Calculated properties

Task: estimate the HSE06 hybrid DFT result for holes trapped by the film itself in amorphous Ga2O3 (mean over sites) (remark: this method failed its lab check; a learned potential made the glass).
Answer: U_eff = E(q+1) + E(q−1) − 2E(q) at q = +1 -0.53 eV

Q: What does HSE06 hybrid DFT give for Ni_i in non-crystalline Hf–Si–O (16.7 at.% Hf, 16.7 at.% Si and 66.7 at.% O) (mean over sites) (remark: this method failed its lab check; a learned potential made the glass; only 2 of 6 sites gave a value)?
A: The U_eff = E(q+1) + E(q−1) − 2E(q) at q = +2 is 3.06 eV.